Computed values

With r2SCAN+rVV10, we obtain for Hg substituting for In (site 2 of 3) in In3Ga4AlN8 (space group R3m) (1 in 9) a substitution energy of 3.36 eV.
Calculations on Se_Br (site 3 of 5) in Li₄CuBr₅ (space group R3m) (site fraction 1/15) with HSE06 hybrid DFT (remark: doubtful: it includes the strain energy of another functional's geometry) yield a substitution energy of 1.63 eV.